DFT results

gas-phase dissociation LaPhCl2 → LaPhCl + Cl / r²SCAN-D4//ωB97X-D3(BJ) (remark: not checked against measurements) / bond dissociation energy at 0 K 5.30 eV